Computed values

With DFT (r2SCAN), we obtain for orthorhombic AuCaSi (Imm2) an elastic stiffness constant C11 of 182 GPa, an elastic stiffness constant C12 of 42.9 GPa, an elastic stiffness constant C13 of 56.1 GPa, an elastic stiffness constant C22 of 119 GPa, an elastic stiffness constant C23 of 55.7 GPa and an elastic stiffness constant C33 of 158 GPa.